## Ni3Mo2Al (P4/mmm)
rSCAN results
calculated band gap: 0.00 eV

## C14H4S12 (#2), at 4 GPa
PBEsol+D3(BJ) results
calculated band gap: 0.70 eV

## Ta2AuAl (I4/mmm)
HSE12 results
calculated band gap: 0.00 eV

## CuInSnTeSe3 (#1)
TPSSh results
calculated band gap: 1.01 eV

## Ti2Sn2S5Se3 (#156)
PBE0-1/3 results
calculated band gap: 1.96 eV

## NbMo3Co3 (#187), -0.75% uniaxial strain along [11-20]
HSE06 hybrid DFT results
calculated band gap: 0.00 eV

## InAl3As3P (#38), +1.5% shear strain between [100] and [001]
revTPSS results
calculated band gap: 1.06 eV

## Ni8N (#225)
HSE06 hybrid DFT results
calculated band gap: 0.00 eV

## CoPdSi2 (#99)
HSE06 hybrid DFT results
calculated band gap: 0.00 eV

## Mg2Pb3Se3S2 (#44)
HSE06 hybrid DFT results
calculated band gap: 1.16 eV

## InGa5P6 (#25), +0.75% shear strain between [100] and [010]
r2SCAN meta-GGA results
calculated band gap: 1.74 eV

## C4H10N2O2 (Pnma), +1.6% biaxial strain in the (100) plane, other dimensions held
r2SCAN+D4 results
calculated band gap: 4.79 eV

## BaSrZr2O6 (#225)
PBE0@PBE results
remark: doubtful: the cells may differ in a second way, such as a distortion that only some of them made, so their differences needn't come from the stated change
calculated band gap: 5.84 eV

## fluorite-type SiO2
r2SCANh results
calculated band gap: 3.49 eV
observed: SiO2 (amorphous, fused silica): band gap 9.0 eV (298 K)

## FeVO4 (#65)
rSCAN results
calculated band gap: 0.00 eV
observed: FeVO4 (P-1): optical gap 2.1 eV

## Nb2Cr2CN2 (#44)
HISS results
calculated band gap: 0.00 eV